The (11-20) face of CrMoCN in P3m1 (4.2 Å thick layer) was studied in PBEsol, where its mean NN distance equals 1.948 Å, its vertical distance between the film's topmost and bottommost nuclei equals 2.681 Å and its minimum atomic pair distance r_min equals 1.874 Å.
Neutral V_Rb in Rb2PdCl3I in Amm2 (28-atom simulation cell, with respect to the elemental phases) was studied in PBEsol, where its defect formation enthalpy ΔHf equals 4.06 eV.
alpha-PbO2-type SnO2 in Pbcn was studied in HSE06, where its E_f equals -1.66 eV per atom. Experimentally, SnO2 (tetragonal, P42/mnm) has a formation enthalpy of -577.63 kJ/mol, or -1.9956 eV/atom (298 K).
Within LDA, In substituting for Ga in La2Ni3Ga2 in P21/m (1 in 8) is found to have an average DOS within approximately ±0.4 eV of the Fermi level of 0.689 states/eV per atom.
Within r2SCAN, the (100) face of ScIn2AlN4 in I-4 (9.6 Å thick layer) is found to have an EA of 5.05 eV.
Within sX-LDA, a sheet of GeTe is found to have a computed maximum bandgap in the neighbourhood of the Fermi energy of 0.746 eV and a computed energy gap between occupied and unoccupied states of 0.746 eV.
Within HSE03+SOC, a vanadium substitutional on chromium (site 1 of 2) in Cr3C2 in Cmcm (1-in-18 replacement) is found to have an average DOS within approximately ±0.4 eV of the Fermi level of 0.550 states/eV per atom.
Within r2SCAN, the (110) surface of Sc8RuCu2 in C2/m (8.9 Å film) is found to have an average DOS within approximately ±0.2 eV of the Fermi level of 1.064 states/eV per atom.
Neutral V_Sn in SrSnGeO5 in C2/c (32-atom simulation cell) was studied in PBEsol, where its computed maximum bandgap in the neighbourhood of the Fermi energy equals 1.863 eV and its computed energy gap between occupied and unoccupied states equals 0.153 eV.
Within PBEsol, neutral V_Mg in MgY2SiO6 in R-3 (40-atom simulation cell, with respect to the elemental phases) is found to have a defect formation enthalpy ΔHf of 8.16 eV.
Within PET-OMAD-S (machine-learned potential), CaMg4Ge3 in P4/mmm is found to have an average volume per atom of 21.7 Å³/atom.
A neutral Al interstitial in InGaAl2P4 in Pmm2 (64-atom cell, from the pure elements) was studied in MACE-MPA-0 (machine-learned potential), where its defect formation enthalpy ΔHf equals 1.93 eV.
Neutral V_P (site 1 of 2) in In3N2P in P3m1 (36-atom simulation cell, with respect to the elemental phases) was studied in r2SCAN+SOC (remark: doubtful: it includes the strain energy of another functional's geometry), where its defect formation enthalpy ΔHf equals 0.42 eV.
Sr2Pd2Bi3 in C2/m was studied in PBEsol, where its frequency of the lowest Γ-point optical mode (negative values denote imaginary frequencies) equals 54.68 cm^-1.
Within vdW-DF2, ZrSnSe4 in P2/c is found to have an average volume per atom of 29.7 Å³/atom.
Sb_Te in Y4GeBi2Te in P2/m (1-in-4 replacement) was studied in r2SCAN, where its substitutional energy equals 0.82 eV.